1. alpha-Al2O3 (space group R-3c), interstitial Ni, neutral: PBEsol on-site force constant of Ni (softest direction) 6.7 eV/Å², on-site force constant of Ni (intermediate direction) 14.7 eV/Å², on-site force constant of Ni (stiffest direction) 29.7 eV/Å²